DFT results

[DFT-PBEsol] lutetium yttrium aluminum oxide (Lu2YAlO6) (#87): volume = 11.8 Å³ per atom
[SevenNet-l3i5+D3(BJ) (machine-learned potential)] scandium aluminum nitride (Sc4AlN5) (#166): volume = 10.6 Å³ per atom